{"formula": "monoclinic YAu3Zn9", "sg": "C2/m", "xc": "r2SCAN meta-GGA", "hyperbolic bandwidth [eV]": 0.00, "average interband contribution to Im(ε) in the 800–2500 nm range": 57}
{"formula": "C36 ThMg2", "sg": "P63/mmc", "xc": "r2SCAN meta-GGA", "hyperbolic bandwidth [eV]": 0.00, "average interband contribution to Im(ε) in the 800–2500 nm range": 66}
{"formula": "hexagonal Hf2WB6", "sg": "P6/mmm", "xc": "r2SCAN meta-GGA", "hyperbolic bandwidth [eV]": 0.00, "average interband contribution to Im(ε) in the 800–2500 nm range": 31}
{"formula": "orthorhombic Mg6InSn5", "sg": "Immm", "xc": "r2SCAN meta-GGA", "hyperbolic bandwidth [eV]": 0.24, "average interband contribution to Im(ε) in the 800–2500 nm range": 25}
{"formula": "LaPdSn3", "sg": "Pmn21", "xc": "r2SCAN meta-GGA", "hyperbolic bandwidth [eV]": 0.07, "average interband contribution to Im(ε) in the 800–2500 nm range": 37}
{"formula": "hexagonal DyMg2Cu9", "sg": "P63/mmc", "xc": "r2SCAN meta-GGA", "hyperbolic bandwidth [eV]": 0.00, "average interband contribution to Im(ε) in the 800–2500 nm range": 53}
{"formula": "tetragonal CePu4Co3", "sg": "P4/mbm", "xc": "r2SCAN meta-GGA", "hyperbolic bandwidth [eV]": 0.00, "average interband contribution to Im(ε) in the 800–2500 nm range": 60}
{"formula": "rhombohedral Sr2Mg5Zn12", "sg": "R-3m", "xc": "r2SCAN meta-GGA", "hyperbolic bandwidth [eV]": 0.00, "average interband contribution to Im(ε) in the 800–2500 nm range": 69}